Formula & Case & Theory & Remark & Result \\
\hline
gas-phase ligand exchange Ti(CH3CH(CH3)O)4 + AlH3 → TiH(CH3CH(CH3)O)3 + AlH2(CH3CH(CH3)O) & - & r2SCAN-D4//ωB97X-D3(BJ) & not checked against measurements & H(products) − H(reactants) at 298 K 16.4 kJ/mol \\
the gas-phase reaction Cu(dmap)2 → Cu(dmap) + dmap & dmap: 1-dimethylamino-2-propoxide & r2SCAN+rVV10//PBE0-D3(BJ) & not checked against measurements & 298 K enthalpy of reaction 367.2 kJ/mol \\
ligand-exchange pathway from NbF$_{5}$ + SiH$_{2}$Cl$_{2}$ to NbClF$_{4}$ + SiH$_{2}$ClF in the gas phase & - & PW6B95-D3(BJ)//ωB97X-D3(BJ) & not checked against measurements & H(products) − H(reactants) at 298 K -18.3 kJ/mol \\
gas-phase reaction TiCp(OMe)3 + H2O → TiCp(OH)(OMe)2 + MeOH & - & r2SCAN-D4//PBE0-D3(BJ) & not checked against measurements & molar enthalpy of reaction, Δ_rH_m, at 298 K 12.6 kJ/mol \\
the gas-phase oxidative addition MoCl4 + SiH4 → MoH(SiH3)Cl4 & - & PBE0-D3(BJ)//ωB97X-D3(BJ) & the same calculation in ωB97M-V missed its lab check on transition metals' reaction enthalpies; a species has a lower, rearranged form & H(products) − H(reactants) at 298 K 117.3 kJ/mol \\
gas-phase reaction WOF2 → WOF + F & - & RPBE//PBE0-D3(BJ) & - & 298 K enthalpy of reaction 574.7 kJ/mol \\
gas-phase reaction NbI3 → NbI2 + I & - & optB88-vdW//PBE0-D3(BJ) & not checked against measurements & 298 K enthalpy of reaction 299.7 kJ/mol \\
gas-phase ligand exchange Cu(hfac)(vtms) + AlH3 → CuH(vtms) + AlH2(hfac) & hfac: hexafluoroacetylacetonate, vtms: vinyltrimethylsilane, SiC5H12 & PBE0-D3(BJ)//ωB97X-D3(BJ) & not checked against measurements & H(products) − H(reactants) at 298 K -62.7 kJ/mol \\
gas-phase reaction WHF4 → WF3 + HF & - & r2SCAN-D4//PBE0-D3(BJ) & not checked against measurements & molar enthalpy of reaction, Δ_rH_m, at 298 K 214.4 kJ/mol \\
gas-phase reaction SiCl(CH3)3 → Si(CH2)(CH3)2 + HCl & - & optB88-vdW//PBE0-D3(BJ) & not checked against measurements & 298 K enthalpy of reaction 310.0 kJ/mol \\
the gas-phase ligand exchange NiCl2 + Al(CH3)3 → Ni(CH3)Cl + Al(CH3)2Cl & - & CCSD(T)//ωB97X-D3(BJ) & not checked against measurements & H(products) − H(reactants) at 298 K -15.8 kJ/mol \\
the gas-phase reaction CH2CCHC(CH2)OH → CH2C(OH)CHCCH + H & - & optB88-vdW//PBE0-D3(BJ) & not checked against measurements & 298 K enthalpy of reaction 344.0 kJ/mol \\
gas-phase ligand exchange Rh(CH2CHCHCH2)Cp + AlH3 → RhH(CH2CHCHCH2) + AlH2Cp & - & ωB97M-V//ωB97X-D3(BJ) & not checked against measurements & H(products) − H(reactants) at 298 K 150.5 kJ/mol; reaction Gibbs energy Δ$_{r}$G at 100 °C and 1 bar 131.7 kJ/mol; reaction Gibbs energy Δ$_{r}$G at 200 °C and 1 bar 126.5 kJ/mol; reaction Gibbs energy Δ$_{r}$G at 300 °C and 1 bar 121.4 kJ/mol; reaction Gibbs energy Δ$_{r}$G at 400 °C and 1 bar 116.3 kJ/mol \\
gas-phase reaction InF3 + H2O → InF2(OH) + HF & - & r2SCAN-D4//PBE0-D3(BJ) & not checked against measurements & molar enthalpy of reaction, Δ_rH_m, at 298 K 21.7 kJ/mol \\
gas-phase reaction Ir(thd)(cod) + H2 → IrH(cod) + Hthd & cod: 1,5-cyclooctadiene, thd: 2,2,6,6-tetramethyl-3,5-heptanedionato & ωB97M(2)//PBE0-D3(BJ) & not checked against measurements & molar enthalpy of reaction, Δ_rH_m, at 298 K 208.6 kJ/mol \\
gas-phase reaction AlH2(iPr-amd) → AlH(iPr-amd) + H & iPr-amd: N,N'-diisopropylacetamidinate & rev-vdW-DF2//PBE0-D3(BJ) & not checked against measurements & 298 K enthalpy of reaction 355.3 kJ/mol \\
ligand-exchange pathway from MoO$_{2}$I$_{2}$ + SiH(CH$_{3}$)$_{3}$ to MoH(O)$_{2}$I + SiI(CH$_{3}$)$_{3}$ in the gas phase & - & PW6B95-D3(BJ)//ωB97X-D3(BJ) & not checked against measurements & H(products) − H(reactants) at 298 K 39.4 kJ/mol \\
the gas-phase reaction IrI3 + SiH4 → IrHI2 + SiH3I & - & CCSD(T)//PBE0-D3(BJ) & not checked against measurements; a ground state's spin is unsure; the program warned about an electronic state & molar enthalpy of reaction, Δ_rH_m, at 298 K -38.5 kJ/mol \\
abstraction SnCl$_{4}$(g) + H(g) → SnCl$_{3}$(g) + HCl(g) & - & PW6B95-D3(BJ)//ωB97X-D3(BJ) & - & H(products) − H(reactants) at 298 K -91.5 kJ/mol \\
gas-phase reaction cymene → cyclo[C(C(CH2)(CH3))CHCHC(CH3)CHCH] + H2 & cymene: p-cymene & PBE0-D3(BJ) & not checked against measurements & 298 K enthalpy of reaction 126.4 kJ/mol; molar reaction entropy at 298 K, 1 bar 123 J/(mol K) \\
gas-phase reaction Al(C2H5)2(acac) → Al(CH3C(O)CHC(CH2)O)(C2H5) + C2H6 & acac: acetylacetonate & r2SCAN+rVV10//PBE0-D3(BJ) & not checked against measurements & 298 K enthalpy of reaction 100.4 kJ/mol \\
gas-phase ligand exchange via proton transfer RhCl(CO)$_{2}$ + (CH$_{3}$)$_{3}$CNH$_{2}$ → Rh((CH$_{3}$)$_{3}$CNH)(CO)$_{2}$ + HCl & - & ωB97M-V//ωB97X-D3(BJ) & this method missed its lab check on transition metals' reaction enthalpies & H(products) − H(reactants) at 298 K 75.1 kJ/mol; reaction Gibbs energy Δ$_{r}$G at 100 °C and 1 bar 87.0 kJ/mol; reaction Gibbs energy Δ$_{r}$G at 200 °C and 1 bar 90.9 kJ/mol; reaction Gibbs energy Δ$_{r}$G at 300 °C and 1 bar 94.7 kJ/mol; reaction Gibbs energy Δ$_{r}$G at 400 °C and 1 bar 98.5 kJ/mol \\
gas-phase reaction TeEt2 → TeHEt + C2H4 & - & ωB97M(2)//PBE0-D3(BJ) & not checked against measurements & molar enthalpy of reaction, Δ_rH_m, at 298 K 100.8 kJ/mol \\
the gas-phase reaction WOCl4 + H2 → W(O)HCl3 + HCl & - & ωB97M-V//PBE0-D3(BJ) & not checked against measurements & molar enthalpy of reaction, Δ_rH_m, at 298 K 58.0 kJ/mol; Gibbs free energy of reaction at 298 K and 1 bar 45 kJ/mol; Gibbs free energy of reaction at 500 K and 1 bar 37 kJ/mol; Gibbs free energy of reaction at 700 K and 1 bar 30 kJ/mol \\